Calculated properties

Compound & Space group & System & Method & Remark & Result \\
\hline
Ni2Cu3Al5 & Cm & - & r2SCAN & - & mean density of states in a window of roughly ±0.4 eV centred on E_F 0.277 states/eV per atom \\
Ta2N & P-31m & neutral Ta interstitial, 27-atom cell & PBE & - & mean density of states in a window of roughly ±0.4 eV centred on E_F 0.444 states/eV per atom \\
Ta3NbC4 & Pmmm & - & LAK & - & mean density of states in a window of roughly ±0.4 eV centred on E_F 0.290 states/eV per atom \\
Ti2ReB2 & P4/mbm & W-on-Re substitution, 1 in 6 & PBE & - & mean density of states in a window of roughly ±0.4 eV centred on E_F 0.306 states/eV per atom \\
NbSTe & - & nanosheet & LDA & - & mean density of states in a window of roughly ±0.4 eV centred on E_F 0.624 states/eV per atom \\
Zr3Ta4C7 & C2/m & P substituting for C (next to 6 Ta), 14.3% P & AM05 & - & mean density of states in a window of roughly ±0.4 eV centred on E_F 0.311 states/eV per atom \\
HfMoCN & P3m1 & Sn substituting for Mo, 11.1% Sn & PBE & - & mean density of states in a window of roughly ±0.4 eV centred on E_F 0.429 states/eV per atom \\
NaBaIn2GaP4 & P-42m & - & rSCAN & doubtful & mean density of states in a window of roughly ±0.4 eV centred on E_F 0.061 states/eV per atom \\
TiMo & Pm-3m & Hf-on-Ti substitution, 1 in 16 & LDA & - & mean density of states in a window of roughly ±0.4 eV centred on E_F 1.500 states/eV per atom \\
PtSSe & P-3m1 & neutral H interstitial, 24-atom cell & LAK & - & mean density of states in a window of roughly ±0.4 eV centred on E_F 0.167 states/eV per atom \\
FeRu & P4/mmm & - & PBE & - & mean density of states in a window of roughly ±0.4 eV centred on E_F 1.470 states/eV per atom; modulus of rigidity (Hill average) 167.6 GPa; Young's modulus (Voigt–Reuss–Hill average) 422.0 GPa; Poisson's ratio ν_H in the Hill approximation 0.259; aggregate compressional wave velocity V_P 6.965 km s⁻¹; S-wave velocity of the polycrystalline material 3.972 km s⁻¹ \\
PtNiSi2 & Pmn21 & Zn-on-Ni substitution, 1 in 8 & r2SCAN & - & mean density of states in a window of roughly ±0.4 eV centred on E_F 0.290 states/eV per atom \\